Computed values

At the r2SCAN+rVV10 level, the (210) surface of InSb2Te (P4/mmm) shows a work function φ of 4.4 eV.

At the r²SCAN level, a (1 0 -1)-oriented monoclinic Cs4 O1 Rb2 surface (No. 11) shows a work function φ of 1.9 eV.